DFT results

Within DFT (PBEsol), Ir2Co2Hf3Si5 in Pmm2 is found to have a near-Fermi-level density of states (DOS, window half-width ≈ 0.4 eV) of 0.484 states/eV per atom. ZrCaN2 in R-3m was studied in GW (G0W0@HSE06), where its calculated energy band gap equals 1.46 eV. ordered Mg0.5Zn0.5Se in Aem2 was studied in r2SCAN meta-GGA, where its cell volume per atom equals 24.4 Å^3/atom. MoVTiN3 in P3m1 was studied in SCAN, where its cell volume per atom equals 9.3 Å^3/atom. Within SOGGA, ordered Nb2WSi1.5Ge0.5 in Immm (remark: doubtful: it includes the strain energy of another functional's geometry) is found to have an energy relative to the Amm2 ordering of -0.570 meV per atom. Within GW (G0W0@r²SCAN), sodium hydrosulfide in Pmc21 is found to have a calculated energy band gap of 5.82 eV. FeRuP2 in P21/m (+1% (001) biaxial strain, out-of-plane dimension fixed) was studied in DFT (PBEsol), where its average nearest-neighbor distance equals 2.270 angstrom, its minimum distance from Ru to its nearest neighbors equals 2.357 angstrom and its largest Ru–ligand distance in the first coordination shell equals 2.490 angstrom. Within DFT (PBEsol), Al6NbTi in Cmme (2 GPa) is found to have a cell volume per atom of 15.4 Å^3/atom. Within GW (G0W0@r²SCAN), W3MoO12 in I4mm (+2.4% uniaxial strain along [100], other dimensions held) is found to have a calculated energy band gap of 1.02 eV. AuV8 in I4/mmm was studied in DFT (PBEsol), where its near-Fermi-level density of states (DOS, window half-width ≈ 0.2 eV) equals 0.988 states/eV per atom. Within PET-MAD-S 1.6 (machine-learned potential), ordered Cd0.6Zn0.4S0.4Te0.6 in Imm2 is found to have a bulk modulus B of 49 GPa. GaFe in Pm-3m was studied in DFT (PBEsol), where its bulk modulus B equals 201 GPa.